Calculated properties

At the r2SCAN50+SOC level, Pb4SSe3 (R-3m) shows a calculated minimum direct energy gap of 1.779 eV.
According to PBEsol, IrCoNi2Si2 (P4mm) (remark: without LO-TO splitting) has an ω_max(Γ) of 481 1/cm.
At the PBEsol level, Al1 As5 B1 Ga3 (R3m) shows a formation enthalpy of -0.15 eV atom⁻¹.
At the PBEsol level, Cd1 Ga1 Sb1 Se1 (R3m) (remark: doubtful: the gap is so narrow that the bands may be crossed or inverted) shows a calculated minimum direct energy gap of 0.110 eV.
According to r²SCAN, Ag3 Ca2 Ge4 Mn1 (C222) has a crystallographic density D_x of 6.210 g/cm3, an average nearest-neighbor distance of 2.661 Å, a unit cell dimension a of 6.062 Å, a unit-cell edge length b of 10.92 Å, a c of 6.051 Å and a mean Ag–neighbor distance (4 nearest neighbors) of 2.653 Å.
In the lab, Co (P63/mmc) shows a saturation moment per atom of 1.7 μB (bulk). At the r²SCAN level, Co (R-3m) shows a net magnetic moment μ of 1.79 μ_B/atom.
According to HSE06, In1 O1 Y3 (Pm-3m) has a D(E) averaged from about 0.2 eV below to about 0.2 eV above E_F of 0.418 states/eV per atom.
At the PBEsol level, Ca1 Ga4 Ti2 (I4/mmm) shows an electrical resistivity at 300 K of 38.7 uOhm cm.
According to PET-MAD-S 1.6 (machine-learned potential), ordered In0.5Al0.5Pb (P4/mmm) has a mean atomic volume of 27.3 Å^3/atom.
At the OFR2 level, aluminum vanadate (F-43m) shows a formation enthalpy of -2.64 eV atom⁻¹.
At the PET-OMAD-S (machine-learned potential) level, IrSnTe4 (C2/m) shows a minimum optical phonon frequency ω_min at the Γ point (imaginary modes negative) of 51.90 1/cm.
According to r²SCAN, Mo1 Nb5 (Cmmm) (under uniaxial strain of -2.4% in the [010] direction) has a largest Mo–ligand distance in the first coordination shell of 2.876 Å and an average transverse strain of 0.699 %.
According to HSE06, Ag1 Au2 Zn1 (P4/mmm) (pressure: 8 GPa) has a mean atomic volume of 15.8 Å^3/atom.
At the LDA level, Ti2N2O (I4/mmm) (on the lattice of Zr2N2O) shows a calculated minimum direct energy gap of 1.003 eV.
According to SG4, Ba1 Mg2 O3 (Immm) ((100) in-plane biaxial strain of +0.8%) has a mean atomic volume of 13.2 Å^3/atom.
According to PBEsol+D4, Ag1 Bi1 F4 (P4/mmm) has a minimum optical phonon frequency ω_min at the Γ point (imaginary modes negative) of 68.13 1/cm, a mean high-frequency relative permittivity of 3.475, a zero-frequency electronic refractive index (directional average) of 1.864 and a birefringence n_∥ − n_⊥ relative to the optic axis of -0.048.
At the r²SCAN level, MnP-type NiSi (Pnma) (+4.5% biaxial strain in the (001) plane, other dimensions held) shows a dimensionless electron–phonon coupling λ_el-ph of 0.251 and an electronic mean free path at T = 300 K of 12.23 nm.
According to WC, P4 Si1 Tl2 Zn1 (I-42m) (remark: without LO-TO splitting) has an ω_max(Γ) of 442 1/cm.
At the PBEsol level, LaYCu2O2Te2 (P4mm) shows a unit cell dimension a of 4.039 Å, a c of 9.227 Å, a crystallographic density D_x of 7.084 g/cm3 and an average nearest-neighbor distance of 2.452 Å.
According to PBEsol, PtCd5 (Cmmm) has a crystallographic density D_x of 11.17 g/cm3, an average nearest-neighbor distance of 2.932 Å, a unit cell dimension a of 4.213 Å, a unit-cell edge length b of 12.70 Å, a c of 4.209 Å and an average Cd-site bond length (12 nearest neighbors) of 2.990 Å.
At the N12 level, C2 P1 Zr3 (P6_3/mmc) shows a mean atomic volume of 14.1 Å^3/atom.
At the r2SCANh+SOC level, K2NiF4-type barium orthostannate (uniaxial [110] strain of +2%, laterally clamped) shows a calculated bandgap of 4.12 eV.
At the PBEsol level, Ag1 Cu1 Ge1 S3 Se1 Sr1 (P1) shows a Hill shear modulus of 19.58 GPa, a Young's modulus (Voigt–Reuss–Hill average) of 52.12 GPa, a frequency of the highest optical mode at Γ in the computed cell of 382.5 1/cm, a mixing enthalpy with respect to P1 SrAg2GeS3Se and P1 SrCu2GeS3Se of 2.352 meV per atom, a ν_H of 0.331 and a longitudinal sound speed in the polycrystalline material of 3.953 km s⁻¹.
According to r²SCAN, Al3 As2 Bi1 (Imm2) has a formation enthalpy of -0.38 eV atom⁻¹.